formula; case; method; remark; common logarithm of the forward reaction rate coefficient (per second, from the adsorbed state) at 250 °C
OH-terminated amorphous HfO2 (6.7 OH nm⁻²); reaction Si(nPr)Cl3 → Si(nPr)Cl2* + Cl* (Si(nPr)Cl3 = trichloro(propyl)silane), surface cell area 1.19 nm², p = 10 Pa; transition-state theory on rev-vdW-DF2//r²SCAN+rVV10; "this method missed its lab check on sticking probabilities; a lower path may exist; includes a rearrangement of the surface; one patch of a glass that a learned potential made; other bonds change too; with estimated vibrations"; 8.8